Computed values

With DFT-PBEsol, we obtain for LuNi4Cu3O12 (Im-3, No. 204) a frequency of the lowest Γ-point optical mode (negative values denote imaginary frequencies) of 102.0 cm^-1.
With HSE12s, we obtain for La2NiPdZn (Imm2, No. 44) an electronic density of states near the Fermi level (within about 0.2 eV) of 0.563 states/eV per atom.
Calculations on CoNiSi2 (Pmn21, No. 31) (+1.8% shear strain between [010] and [001]) with BEEF-vdW yield an electronic density of states near the Fermi level (within about 0.4 eV) of 0.420 states/eV per atom.
Calculations on Ni2Ag2Sn3 (Amm2, No. 38) with DFT-PBEsol yield an electronic density of states near the Fermi level (within about 0.2 eV) of 0.524 states/eV per atom, a GH of 25.23 GPa, a VRH Young's modulus of 69.25 GPa, a VRH Poisson's ratio of 0.372, a speed of sound (longitudinal, polycrystalline) of 3.752 km s⁻¹ and a transverse wave speed cT in a polycrystalline solid of 1.692 km s⁻¹.